Computed values

With DFT-HSE06, we obtain for a missing O atom with 2 Y in place of 2 of its Hf neighbours near the interface of monoclinic HfO₂(001) on amorphous SiO₂ (d = 0.7 Å from interface 1 into m-HfO₂) (remark: one site in one model; a hybrid's energy for a metal is a doubtful reference; not checked against measurements) a passivation reaction energy (negative if exothermic) exchanging atoms with hcp Y and hcp Hf (Fermi level at mid-gap of monoclinic HfO2) of -0.86 eV.